First-principles data

C12H13BN8 (space group P21) by r2SCAN+rVV10 -> mean electron effective mass 12.00 electron masses
NbO2Br (space group Pnma) by r2SCAN+rVV10 -> mean electron effective mass 0.74 electron masses
Bi2Se2IBr (space group P3m1) by r2SCAN+rVV10 -> mean electron effective mass 0.46 electron masses
ordered FrBr0.75Cl0.25 (space group Pm-3m) by r2SCAN+rVV10 -> mean electron effective mass 0.35 electron masses
C7H11N3O3 (space group P-1) by r2SCAN+rVV10 -> mean electron effective mass 4.50 electron masses
Ag3GeF7 (space group Cm) by r2SCAN -> mean electron effective mass 0.59 electron masses
KAgSe (space group P63/mmc) by r2SCAN+rVV10 -> mean electron effective mass 0.11 electron masses
Al2WO6 (space group P-31m) by r2SCAN -> mean electron effective mass 2.30 electron masses
La2Ti2O5Se2 (space group C2/m) by r2SCAN -> mean electron effective mass 1.30 electron masses
K2PrBiS4 (space group P2/m) by r2SCAN+rVV10 -> mean electron effective mass 0.47 electron masses
ordered Cs0.5Li0.5PrS2 (space group Cmcm) by r2SCAN+rVV10 -> mean electron effective mass 0.59 electron masses
PrSCl (space group P21/c) by r2SCAN+rVV10 -> mean electron effective mass 1.10 electron masses
C14H14CdN6O3S2 (space group C2/c) by r2SCAN+rVV10 -> mean electron effective mass 7.80 electron masses
BaCuIO6 (space group P312) by r2SCAN -> mean electron effective mass 10.00 electron masses
Tl2CeP2S7 (space group P21/c) by r2SCAN+rVV10 -> mean electron effective mass 31.00 electron masses
BiAl(PO4)2 (space group C2/m) by r2SCAN -> mean electron effective mass 1.60 electron masses